Compound & System & Functional & Remark & Result \\
\hline
As substituting for Si at the sevenfold-coordinated CoSi2(001)/Si(001) interface & 1.69×10¹⁴ per cm² & hybrid DFT (HSE06) & the contact is strongly strained; an idealized interface; the same calculation in r2SCAN failed its lab check & site energy w.r.t. the main interface site (substitutional, bulk-like Si) 0.68 eV; energy at the substitutional site in the third Si atomic layer relative to the main interface site 0.00 eV; ΔE (substituting for Si in bulk CoSi2, relative to the main interface site) 0.66 eV \\
CrB4(100) (Pnnm)/SrBiO3(011) (P2_1/c) contact & - & r2SCAN+rVV10 with HSE06 band edges & this method failed a lab check: a barrier's change between two metals on one substrate & ΦBn 0.03 eV; ΦBp 1.06 eV \\
Ga substituting for Si at the NiSi(101)/Si(111) interface & 1.95×10¹⁴ per cm² & DFT (r2SCAN) & an idealized interface; this method failed its lab check & ΔE (substituting for Si in bulk NiSi, relative to the main interface site) 0.40 eV \\
La2SiO5(100) (P2_1/c)/Ba3SiO5(001) (I4/mcm) & - & r2SCAN+rVV10 with HSE06 band edges & - & valence band offset of La2SiO5 with respect to Ba3SiO5 -1.92 eV; conduction band offset of La2SiO5 with respect to Ba3SiO5 -0.62 eV \\